First-principles data

When In2Pt2CdMg [P-4m2, No. 115] ((001) in-plane biaxial strain of +1%) is calculated with PET-OMAD-S (machine-learned potential), the wavenumber of the lowest-lying optical phonon at the Brillouin zone centre (negative if imaginary) is 65.50 cm^-1.
When FeAlSr6O2 [Fm-3m, No. 225] (uniaxial strain ε = -1% along [111]) is calculated with MACE-MPA-0 (machine-learned potential), the wavenumber of the lowest-lying optical phonon at the Brillouin zone centre (negative if imaginary) is -33.76 cm^-1.
When AuZrBeLi [F-43m, No. 216] is calculated with PBEsol, the wavenumber of the lowest-lying optical phonon at the Brillouin zone centre (negative if imaginary) is 187.4 cm^-1 and the extraordinary minus ordinary refractive index is 0.000.
When chalcopyrite GaCuSe2 (uniaxial strain ε = +1.6% along [100]) is calculated with PBEsol, the wavenumber of the lowest-lying optical phonon at the Brillouin zone centre (negative if imaginary) is 62.89 cm^-1.
When MnFr2I2Cl4 [I4/mmm, No. 139] is calculated with r²SCAN, the wavenumber of the lowest-lying optical phonon at the Brillouin zone centre (negative if imaginary) is 31.73 cm^-1.
We ran PET-MAD-S 1.6 (machine-learned potential) on Hf2ScN [Cmmm, No. 65] and found that its wavenumber of the lowest-lying optical phonon at the Brillouin zone centre (negative if imaginary) is 108.4 cm^-1.
We ran PBEsol on Ta4Nb4NiPd3 [I4mm] (at 1.5 GPa) and found that its wavenumber of the lowest-lying optical phonon at the Brillouin zone centre (negative if imaginary) is 56.84 cm^-1.
When MoZn2Al [P4/mmm] (+3% shear strain between [100] and [001]) is calculated with r²SCAN, the wavenumber of the lowest-lying optical phonon at the Brillouin zone centre (negative if imaginary) is 168.2 cm^-1.
We ran PBEsol on Cd2SrCs2S4 [C2/m, No. 12] and found that its wavenumber of the lowest-lying optical phonon at the Brillouin zone centre (negative if imaginary) is 40.04 cm^-1, its direction-averaged optical dielectric constant is 4.704 and its long-wavelength index of refraction (isotropic average) is 2.169.
When Zn2HgS3 [R3m, No. 160] is calculated with MACE-MPA-0 (machine-learned potential), the wavenumber of the lowest-lying optical phonon at the Brillouin zone centre (negative if imaginary) is 37.58 cm^-1.
When ZnNa4As2 [R-3m, No. 166] is calculated with PBEsol, the wavenumber of the lowest-lying optical phonon at the Brillouin zone centre (negative if imaginary) is 35.08 cm^-1.
When Mg3CdSSeTe2 [Cm] is calculated with PET-MAD-S 1.6 (machine-learned potential), the wavenumber of the lowest-lying optical phonon at the Brillouin zone centre (negative if imaginary) is 59.78 cm^-1.
We ran HSE06 on Al2PSb [R3m, No. 160] (ε = +2.25% along [0001], all other strain components zero) and found that its wavenumber of the lowest-lying optical phonon at the Brillouin zone centre (negative if imaginary) is 49.68 cm^-1.
We ran GAM on In3GaN2As2 [Cm] (-1% biaxial strain in the (010) plane) and found that its wavenumber of the lowest-lying optical phonon at the Brillouin zone centre (negative if imaginary) is 52.74 cm^-1.
When MoMgSrBaO6 [F-43m, No. 216] (at a pressure of 10 GPa) is calculated with r²SCAN, the wavenumber of the lowest-lying optical phonon at the Brillouin zone centre (negative if imaginary) is 11.49 cm^-1, the direction-averaged optical dielectric constant is 4.548, the long-wavelength index of refraction (isotropic average) is 2.133 and the extraordinary minus ordinary refractive index is 0.000.
We ran GFN1-xTB (tight binding) on In5NP3As [Imm2, No. 44] and found that its wavenumber of the lowest-lying optical phonon at the Brillouin zone centre (negative if imaginary) is 26.81 cm^-1.